Crystal, Space group, Functional, Remark, Enthalpy of mixing ΔH_mix from the Pmmn end members SnCdSSe and SnCdSTe [meV/atom]
Sn4Cd4S4TeSe3, Fmm2, LDA, doubtful: it includes the strain energy of another functional's geometry, 10.43
Cd2S2SeSn2Te, Pmm2, GGA-PBEsol, -, 8.271